Simulation summary

Task: estimate the r2SCAN result for the Pt₃Rh(112̄0) surface in #166 (5.5 Å film).
Answer: mean NN distance 2.628 Å, film thickness t from the outermost nuclear positions 3.968 Å and shortest interatomic contact 2.609 Å

Task: estimate the PBEsol result for a (010) surface slab of TlLi₂Cl₃ (about 8 Å thick (on the ordered crystal's own axes), with Rb for the outermost Tl).
Answer: mean NN distance 2.514 Å, thickness between the outermost atoms 5.410 Å and nearest-neighbour distance from a substitution site to the rest of the slab 3.250 Å

Task: estimate the r2SCAN result for the (10-11) surface of Ir2Cu3 in R-3m (4.6 Å film).
Answer: mean NN distance 2.452 Å, film thickness t from the outermost nuclear positions 4.106 Å and shortest interatomic contact 2.427 Å

Q: What does r2SCAN give for the CuRbO₂(100) surface in #15 (15.9 Å film)?
A: The mean NN distance is 2.071 Å, the film thickness t from the outermost nuclear positions is 14.84 Å and the shortest interatomic contact is 1.816 Å.

Q: What does r2SCAN give for the (11-20) surface of Ta4ZnGaC2 in P-6m2 (4.6 Å film)?
A: The mean NN distance is 2.230 Å, the film thickness t from the outermost nuclear positions is 3.046 Å and the shortest interatomic contact is 2.041 Å.

Task: estimate the r2SCAN result for the WTaN(100) surface in #129 (7.7 Å film).
Answer: mean NN distance 2.112 Å, film thickness t from the outermost nuclear positions 6.139 Å and shortest interatomic contact 1.982 Å

Task: estimate the r2SCAN result for the (11-20) surface of TiCo2P2 in P-3m1 (7.2 Å film).
Answer: mean NN distance 2.195 Å, film thickness t from the outermost nuclear positions 5.570 Å and shortest interatomic contact 2.098 Å

Q: What does r²SCAN+rVV10 give for a two-dimensional crystal of CrTlO₂Cl₂ in #25 (1 layer)?
A: The mean NN distance is 2.200 Å, the thickness between the outermost atoms is 5.609 Å, the lattice parameter a is 3.387 Å and the lattice constant b is 3.959 Å.

Q: What does PBEsol give for the Zn₂Co₅Mn(100) surface in #139 (4.0 Å film)?
A: The mean NN distance is 2.364 Å, the film thickness t from the outermost nuclear positions is 3.113 Å and the shortest interatomic contact is 2.269 Å.

Q: What does r2SCAN give for the (001) surface of NiCuAl in Cmcm (9.5 Å film)?
A: The mean NN distance is 2.444 Å, the film thickness t from the outermost nuclear positions is 7.737 Å and the shortest interatomic contact is 2.405 Å.

Q: What does PBEsol give for a (101) surface slab of CrNb₄Si₃ (about 9 Å thick, with V for the outermost Nb)?
A: The mean NN distance is 2.469 Å, the thickness between the outermost atoms is 7.124 Å and the nearest-neighbour distance from a substitution site to the rest of the slab is 2.444 Å.

Q: What does r2SCAN give for the Sc₅Sb₄Te(001) surface in #87 (8.7 Å film)?
A: The mean NN distance is 2.872 Å, the film thickness t from the outermost nuclear positions is 6.142 Å and the shortest interatomic contact is 2.807 Å.

Q: What does PBEsol give for a (001) film of Pt4NiCu4 (about 7 Å thick (on the ordered crystal's own axes), with Au for the outermost Cu)?
A: The mean NN distance is 2.612 Å, the thickness between the outermost atoms is 5.981 Å and the nearest-neighbour distance from a substitution site to the rest of the slab is 2.667 Å.

Task: estimate the HSE06 result for the MoCuO₄-III(010) surface (4.8 Å film) (remark: not the ground state).
Answer: mean NN distance 1.782 Å, film thickness t from the outermost nuclear positions 4.587 Å and shortest interatomic contact 1.749 Å

Task: estimate the r2SCAN result for the (010) surface of Mo2Co3Si4 in Imm2 (5.8 Å film).
Answer: mean NN distance 2.284 Å, film thickness t from the outermost nuclear positions 3.850 Å and shortest interatomic contact 2.208 Å

Task: estimate the r2SCAN result for the (010) surface of Pb2FeBiO6 in C2/m (5.7 Å film) (remark: not the ground state).
Answer: mean NN distance 1.964 Å, film thickness t from the outermost nuclear positions 4.802 Å and shortest interatomic contact 1.647 Å